{"formula": "CeGaNi", "sg": "No. 62", "xc": "r2SCAN", "remark": "the magnetic order is undecided", "largest atomic magnetic moment [μB]": 0.74, "μ_0M_s [T]": 0.00, "magnitude of the spin polarization at the Fermi level [%]": 0.00, "energy of the lowest non-ferromagnetic order relative to the ferromagnetic state [meV per magnetic atom]": -3}
{"formula": "AgGaHg₂S₄", "sg": "No. 31", "xc": "G0W0@r²SCAN (with r²SCAN's spin-orbit coupling added)", "calculated G0W0+SOC direct–fundamental gap difference [eV]": 0.00}
{"formula": "Ca₄SSb₂", "sg": "No. 122", "case": "(1 1 2) face", "xc": "r2SCAN", "surface energy σ [J m⁻²]": 0.6}
{"formula": "Y2Ru", "sg": "I4/mcm", "xc": "r2SCAN", "mean atomic volume [A^3/atom]": 24}